Computed values

crystal & symmetry & case & functional & lattice constant a [Å] & density [g/cm³] & mean distance to the nearest neighbour [Å] & shortest distance from Cd to its first shell of neighbours [Å] & longest distance from Cd to its first shell of neighbours [Å] & change in volume [%] \\
\hline
LaAuCdCu & F4̄3m & at 2 gigapascals & DFT-PBEsol & 6.906 & 10.32 & 2.990 & 2.990 & 2.990 & -2.219 \\